Simulation summary

HSE06 gives In4Ba6O10TeSe in I4/mmm, No. 139 an alloy formation enthalpy from the P4/mmm parent compounds Ba3In2O5Se and Ba3In2O5Te of 3.072 meV per atom.